Simulation summary

Task: estimate the HSE result for Mg_Ga in β-NaGaO₂ (remark: further charges may be stable).
Answer: (+2/+1) CTL above the VBM 0.12 eV, (+2/+1) CTL below the CBM 4.54 eV, (+1/0) CTL above the VBM 0.70 eV, donor ionization energy (+1/0) 3.95 eV, acceptor ionization energy (0/-1) 1.22 eV and (0/-1) CTL below the CBM 3.44 eV

Q: What does r²SCAN give for antiperovskite Sc3InN (space group Pm-3m)?
A: The formation energy from the elements is -1.27 eV/atom.

Task: estimate the r²SCAN+rVV10 result for ordered Hg₀.₂₅Cd₀.₇₅Se (100) (space group P-43m) (terminated by Cd (out of HgCd) over 2 Se, from the bulk band edges).
Answer: valence band maximum below the vacuum level 5.56 eV

Task: estimate the r²SCAN result for the (211) surface of ScFeB4 (space group Pbam) (ending in ScFeB4 over ScFeB4).
Answer: Δz of surface Sc (positive away from the slab center) -0.05 Å and Δz of surface Fe (positive away from the slab center) -0.18 Å

Q: What does r²SCAN give for Rh₂CrSn (101) (space group I4/mmm) (terminated by Rh over Sn)?
A: The workfunction is 4.39 eV.

Task: estimate the r²SCAN result for Ni2In-type MnPtGa (0001) (terminated by Mn over PtGa and, on the other side, terminated by PtGa over Mn).
Answer: average surface energy of the two slab faces 1.27 J/m² and mean tensile surface stress averaged over in-plane directions 1.4 N/m

Q: What does r²SCAN give for a dilute As solute in NiPdSi₂ (space group P2₁/m) (remark: it replaces Si)?
A: The enthalpy of dissolution per solute atom at saturation is 0.65 eV and the volume change ΔV is 4.1 Å³ per solute atom.

Task: estimate the HSE result for LiMg₄Ru₂H₁₃ (10-11) (space group P6₃/mmc) (terminated by MgH over MgH₃, from the bulk band edges).
Answer: valence band maximum below the vacuum level 6.36 eV

Task: estimate the r²SCAN with HSE06 band edges result for V_Li in Li₂MgBr₄ (space group Cmmm) (remark: further charges may be stable).
Answer: luminescence band width at 300 K for capture of an electron by the defect with charge 0 0.73 eV

Q: What does r²SCAN give for B₂O₃-II (110) (terminated by BO over O)?
A: The energy separation of unfilled surface states below the conduction-band bottom is 1.90 eV and the mean tensile surface stress (τ_11 + τ_22)/2 is -1.4 N/m.

Q: What does HSE give for tetragonal double perovskite Sr₂GaSbO₆ (001) (terminated by GaSbO₄ over Sr₂O₂, from the bulk band edges)?
A: The valence band maximum below the vacuum level is 6.97 eV.

Q: What does r²SCAN+rVV10 with HSE06 band edges give for Cdᵢ in ordered Hg₀.₅Cd₀.₅S (space group Pmn2₁) (at the defect's most favorable μ limit) (remark: further charges may be stable)?
A: The formation energy with the Fermi level at midgap is 1.04 eV.